Calculated properties

- α-quartz SiO2(0001) with 9.7 geminal silanols per nm², etch step (*O)SiF3 + H(g) → *O• + SiHF3(g) (H• breaking the last Si-O back bond, from the Si side; once the site has reacted with 1 HF), 1.44 nm² cell: transition-state theory on HSE06-D3(BJ)//r2SCAN+rVV10 with a CCSD(T) cluster correction (remark: this method missed its lab check on barriers; a lower path may exist; semilocal DFT tends to lower or remove radicals' barriers; the products lie above the transition state) log10 of the elementary-step rate per free surface site in s⁻¹ from the gas at p = 1 Torr and T = 25 °C -31.7, log10 of the elementary-step rate per free surface site in s⁻¹ from the gas at p = 1 Torr and T = 250 °C -15.9, log10 of the elementary-step rate per free surface site in s⁻¹ from the gas at p = 1 Torr and T = 600 °C -7.6